Computed values

At the DFT-PBEsol level, CaC2-type barium dioxide (biaxially strained by -1.2% in the (001) plane) (remark: doubtful) shows a shortest bond length from Ba to its first coordination sphere of 2.658 angstrom.